[PET-MAD-S 1.6 (machine-learned potential)] orthorhombic ditantalum pentoxide (Pmm2, no. 25), -1% biaxial strain in the (001) plane: energy relative to the unstrained cell = 2.836 meV/atom, mean in-plane stress, positive in tension = -3.708 GPa
[rigid-ion Morse (force field)] triclinic ordered Sn₀.₂₅Ge₀.₂₅Si₀.₅O₂ (P1, no. 1), +0.8% uniaxial strain along [001]: energy relative to the unstrained cell = 0.489 meV/atom, uniaxial stress, positive in tension = 1.090 GPa
[EAM (force field)] orthorhombic FePtPdNi (Pmmm, no. 47), -1% uniaxial strain along [010]: energy relative to the unstrained cell = 0.368 meV/atom, uniaxial stress, positive in tension = -0.897 GPa
[PET-OMat-S+D3(BJ) (machine-learned potential)] TaNb2VO10 (Pm), +1.2% uniaxial strain along [010]: energy relative to the unstrained cell = 1.244 meV/atom, uniaxial stress, positive in tension = 2.422 GPa
[PBE+D3(BJ)] trigonal MgI₂O₆ (P3, no. 143), -0.8% biaxial strain in the (0001) plane: energy relative to the unstrained cell = 0.750 meV/atom, mean in-plane stress, positive in tension = -0.937 GPa
[SevenNet-0 (machine-learned potential)] trigonal La₃Ti₂AlO₉ (P3̄m1, no. 164), +1.5% shear strain between [0001] and [11-20]: energy relative to the unstrained cell = -4.454 meV/atom, shear stress = 0.903 GPa
[SevenNet-l3i5+D3(BJ) (machine-learned potential)] hexagonal BaAgAs (P6₃/mmc, no. 194), +1.5% uniaxial strain along [0001]: energy relative to the unstrained cell = 0.944 meV/atom, uniaxial stress, positive in tension = 0.741 GPa
[DFT-PBEsol] monoclinic ordered Sn₀.₂₅Si₀.₇₅O₂ (C2/m, no. 12), -1% biaxial strain in the (010) plane: energy relative to the unstrained cell = 2.845 meV/atom, mean in-plane stress, positive in tension = -4.770 GPa
[PET-OMat-S (machine-learned potential)] orthorhombic Fe₂Co₂PtNi (Amm2, no. 38), +1.2% biaxial strain in the (010) plane: energy relative to the unstrained cell = 2.211 meV/atom, mean in-plane stress, positive in tension = 2.281 GPa
[MACE-MPA-0 (machine-learned potential)] monoclinic ordered InGa₀.₅Al₀.₅O₃ (Cm, no. 8), +4.5% biaxial strain in the (001) plane, other dimensions held: energy relative to the unstrained cell = 35.61 meV/atom, mean in-plane stress, positive in tension = 8.997 GPa
[PET-OMat-S (machine-learned potential)] trigonal ordered In₀.₅Ga₀.₅P₀.₅Sb₀.₅ (P3m1, no. 156), +0.5% biaxial strain in the (0001) plane: energy relative to the unstrained cell = 0.493 meV/atom, mean in-plane stress, positive in tension = 0.561 GPa
[r²SCAN+D3(BJ)] trigonal SiH (P3̄m1, no. 164), -2% biaxial strain in the (0001) plane: energy relative to the unstrained cell = 6.360 meV/atom, mean in-plane stress, positive in tension = -3.177 GPa
[PET-MAD-S 1.6+D3(BJ) (machine-learned potential)] orthorhombic ordered Zr₀.₅Ti₀.₅O₂ (Cmmm, no. 65), +1.5% uniaxial strain along [001]: energy relative to the unstrained cell = 2.745 meV/atom, uniaxial stress, positive in tension = 5.168 GPa
[PET-OMat-S (machine-learned potential)] tetragonal Mn₃PtNi₈ (P4/mmm, no. 123), +2.4% biaxial strain in the (001) plane: energy relative to the unstrained cell = 8.375 meV/atom, mean in-plane stress, positive in tension = 4.480 GPa
[DFT-PBEsol] monoclinic ordered Hf₀.₅Ti₀.₅O₂ (C2/m, no. 12), -1.2% biaxial strain in the (001) plane: energy relative to the unstrained cell = 3.490 meV/atom, mean in-plane stress, positive in tension = -3.431 GPa
[DFT-r2SCAN] CaMgCo2Al8 (Cmmm), +1% biaxial strain in the (001) plane (remark: doubtful: it includes the strain energy of another functional's geometry): energy relative to the unstrained cell = 4.655 meV/atom